Calculated properties

Ni3PtO8 in P-3m1
functional: hybrid DFT (HSE06)
remark: doubtful: it includes the strain energy of another functional's geometry
alloy formation enthalpy from the P-3m1 parent compounds NiO2 and PtO2: 26.55 meV/atom

NiPt3O8 in P-3m1
functional: PET-OMat-S (machine-learned potential)
remark: doubtful: it includes the strain energy of another functional's geometry
alloy formation enthalpy from the P-3m1 parent compounds NiO2 and PtO2: 3.698 meV/atom